Computed values

Formula  Space group  Functional  Result
Ba2Cu2CrF12  #2  r²SCAN+U  theoretical band gap 0.7 eV
Gd3AlS6  Cmc21  HSE06  theoretical band gap 3.1 eV
BaNi9P5  #194  r2SCAN  interband ε2 (3 eV) 10; interband ε2 (5 eV) 7.5
ScZrW4  #216  r2SCAN  elastic constant (C11) 296 GPa; elastic constant (C12) 163 GPa; elastic constant (C44) 92.9 GPa
LaY3Co  #12  r2SCAN  shear modulus 19.9 GPa; Young's modulus 51.8 GPa; Poisson ratio 0.30; density 5.20 g/cm³; hydrostatic bulk modulus 42.5 GPa; universal anisotropy index 0.34
TiMo5  #12  r2SCAN  resistivity times mean free path along worst axis 9.75 ×10⁻¹⁶ Ω m²
Li3MnBr6  #14  r²SCAN+U+rVV10  nearest neighbours (Mn–Br) 2.47 Å; nearest neighbours (Li–Br) 2.56 Å
SrBi2TiO6  #146  r2SCAN  theoretical least direct gap with spin-orbit coupling 2.66 eV